Tl<sub>2</sub>InGaCl<sub>6</sub> [R-3] was studied in HSE06, where its theoretical E<sub>g</sub> equals 3.00 eV.
Within HSE06, FeOs2O8 [P-3] is found to have a theoretical E<sub>g</sub> of 0.00 eV.
Within HSE06, Sr<sub>3</sub>Rh<sub>2</sub>O<sub>7</sub> [I4/mmm] is found to have a theoretical E<sub>g</sub> of 0.00 eV.
TiRhP [P-62m] was studied in HSE06, where its theoretical E<sub>g</sub> equals 0.00 eV.
CuSe2O5 [C2/c] was studied in HSE06, where its theoretical E<sub>g</sub> equals 3.68 eV.
Rb<sub>2</sub>KOsO<sub>4</sub> [I4/mmm] was studied in HSE06, where its theoretical E<sub>g</sub> equals 1.77 eV.
Within HSE06, Na3Mg2UTe6 [No. 12] is found to have a theoretical E<sub>g</sub> of 1.25 eV.
Within HSE06, AcBrF<sub>2</sub> [Cmcm] is found to have a theoretical E<sub>g</sub> of 6.10 eV.
KLiPuS3 [Cmcm] was studied in HSE06, where its theoretical E<sub>g</sub> equals 1.55 eV.
Rh<sub>4</sub>IrAl<sub>5</sub> [P4/mmm] was studied in r²SCAN, where its theoretical E<sub>g</sub> equals 0.00 eV.
Mg2PdSn [P4/mmm] was studied in HSE06, where its theoretical E<sub>g</sub> equals 0.00 eV.
Within HSE06, TlCdFe2Br8 [P1] is found to have a theoretical E<sub>g</sub> of 1.75 eV.
Within HSE06, K2Tl3PuO6 [C2/m] is found to have a theoretical E<sub>g</sub> of 2.13 eV.
Within HSE06, KNaNbOF<sub>5</sub> [Pna2<sub>1</sub>] is found to have a theoretical E<sub>g</sub> of 6.53 eV.
Within HSE06, MnSeAt [Pmmn] is found to have a theoretical E<sub>g</sub> of 0.00 eV.
C16H14MnN8 [P21/c] was studied in r2SCAN+rVV10, where its theoretical E<sub>g</sub> equals 2.23 eV.
LiRuO<sub>4</sub> [Cmcm] was studied in r²SCAN, where its theoretical E<sub>g</sub> equals 0.00 eV.
Within HSE06, Ca4Ti3O10 [Pbca] is found to have a theoretical E<sub>g</sub> of 4.03 eV.
FrAuH<sub>2</sub> [R-3m] was studied in HSE06, where its theoretical E<sub>g</sub> equals 4.04 eV.
Within r²SCAN, NbVCu<sub>2</sub>Ge<sub>4</sub> [P4mm] is found to have a theoretical E<sub>g</sub> of 0.00 eV.
SrMg<sub>2</sub>Sn<sub>4</sub> [C2/c] was studied in HSE06, where its theoretical E<sub>g</sub> equals 0.00 eV.
Ca6AuN3 [No. 11] was studied in HSE06, where its theoretical E<sub>g</sub> equals 0.00 eV.
Within HSE06, BaS<sub>4</sub>O<sub>13</sub> [C2/c] is found to have a theoretical E<sub>g</sub> of 7.05 eV.
Within r²SCAN, BaAgScS<sub>3</sub> [P2<sub>1</sub>/m] is found to have a theoretical E<sub>g</sub> of 1.05 eV.